Computed values

SevenNet-0 (machine-learned potential) gives Ba$_{4}$ZrSn$_{3}$O$_{12}$ (Im-3m) (remark: without LO-TO splitting) a highest Γ-point phonon frequency of 726 cm^-1.